Calculated properties

RPBE run on atomic N adsorbed on bare Pt(111), coverage 0.94 per nm² finished: shortest N-Pt bond length between adsorbate and surface = 1.95 Å